Formula  Symmetry  System  Theory  Remark  Result
La2Au6Al  #164  (11-20) face, slab thickness = 9.4 Å  WC  doubtful: it includes the strain energy of another functional's geometry  surface formation energy 1.2 J m⁻²
MnFePd3Ni3  #47  -  SOGGA11  -  total magnetic moment per atom 1.2 Bohr magnetons per atom
Tl2ReBr6  C2/m  sheet, 2 layers  r2SCAN+rVV10  not the ground state; doubtful  hole conductivity effective mass (directional harmonic mean) 1.732 m₀
Sc5Pd4Au  #123  (101) face, slab thickness = 12.8 Å  HSE12  doubtful: it includes the strain energy of another functional's geometry  surface formation energy 1.6 J m⁻²